{"compound": "a 4-atom Pd cluster on Ir(111)", "system": "lowest flat-lying form", "method": "r2SCAN+rVV10", "shortest Pd-Pd distance within the cluster [Å]": 2.77, "shortest distance to a surface Ir atom [Å]": 2.62, "net Bader charge on the cluster [e]": -0.01, "net Hirshfeld spin moment on the cluster [μB]": 0.0, "adhesion energy against the free cluster frozen in this shape (positive if bound) [eV]": 11.22}